DFT results

formula  case  theory  remark  length of the newly formed B-Si bond in the product [Å]
Si(001)-2x1:H  reaction BH3(g) + H* → BH2* + H2(g) (exchange with a surface group; the two bonds swap partners) at a surface Si atom, surface supercell of 2.36 nm²  r2SCAN+rVV10  other bonds change too  1.92